DFT results

At the r2SCAN on HSE06 geometries level, the point defect Mo(Zr) in monoclinic ZrO₂ (charge +1, spin 1/2, about C1 symmetry, nucleus: Zr with 7 O at 2.05 to 2.27 Å, 3.43 Å from the atom with the most spin) (remark: not checked against measurements) shows a quadrupole interaction constant eQV_zz/h for zirconium-91 of -26.5 MHz.

According to DFT (r2SCAN), an In atom (bonded to 6 O at 2.06 to 2.59 Å) in amorphous In-Ga-Zn oxide (In:Ga:Zn = 1:2:1) (defect-free, quenched sample 8) (remark: such values missed their lab check, which had only other elements; a learned potential made the glass) has a ¹¹⁵In NQCC (C_Q) of 210 MHz and an EFG asymmetry parameter η of 0.58.